Simulation summary

crystal  space group  system  theory  remark  result
hexagonal NbCr6Sn5Ge  #187  -  SCAN  doubtful: it includes the strain energy of another functional's geometry  formation energy 0.18 eV per atom
rhombohedral RhFeNi2O6  #146  neutral nickel monovacancy (site 1 of 2), pure-element reservoirs, 40-atom supercell  r2SCAN+rVV10  doubtful: it includes the strain energy of another functional's geometry  formation energy 3.25 eV
tetragonal LaCuRhGe2  #119  -  N12  doubtful: it includes the strain energy of another functional's geometry  formation energy -0.75 eV per atom
AgZn3InS5  P1  Bi substituting for S (site 2 of 10), 1 in 20  r2SCAN+D3(BJ)-ATM  doubtful: it includes the strain energy of another functional's geometry  substitution energy 3.49 eV
hexagonal Sc3RhAl3Sn2  #189  -  SevenNet-0 (machine-learned potential)  -  formation energy -0.73 eV per atom
monoclinic K2PbSSe  #11  -  r2SCAN  -  formation energy -1.07 eV per atom
rhombohedral Nb3Mo3CoAl  #146  neutral cobalt monovacancy, pure-element reservoirs, 32-atom supercell  r2SCAN  -  formation energy 3.00 eV
Ba4Bi2S  C2/m  (001) surface, 8.4 Å film  r2SCAN+SOC  -  electron affinity 2.21 eV
hexagonal LaGaAl  #194  substitutional germanium on the gallium site, site fraction 1/8  r2SCAN  -  substitution energy -0.45 eV
tetragonal Co3Al  #139  -  HSE06  -  density of states within about 0.4 eV of the Fermi level 0.358 states/eV per atom; spin polarisation near the Fermi level -33.18 %; largest spin moment on one atom 2.248 μB
Ca3Hf2TaN6  C2/m  -  PBEsol  -  elastic Debye temperature 596.6 K
tetragonal Ca2Pd2Bi  #127  -  PBEsol  without LO-TO splitting  highest zone-center phonon frequency 221 cm⁻¹